Calculated properties

NbW₂MoS₈ (Pmm2, No. 25) (+2% biaxial strain in the (010) plane) was studied in PBE+D3(BJ), where its distance from molybdenum to the furthest atom in its first coordination sphere equals 2.434 angstrom and its out-of-plane strain normal to (010) equals -0.484 %.